Formula; Case; Method; Remark; Overall reaction energy per atom removed [eV]
fluorinated (-111) facet of m-ZrO2 carrying 18.0 F per square nanometre; "reaction Zr* + 4 F* + C2H6(g) → Zr vacancy + ZrF3(C2H5)(g) + HF(g) at a top Zr atom (originally bonded to 6 F; already out on the surface, 6.4 Å from its lattice site), in a rebuilt form of the surface, 1.33 nm² cell"; HSE06-D3(BJ)//r2SCAN+rVV10; "r2SCAN+rVV10 missed its lab check on which materials etch; the surface has many rebuilt forms, and lower ones may exist; the surface is metastable, as it has a lower form"; 4.78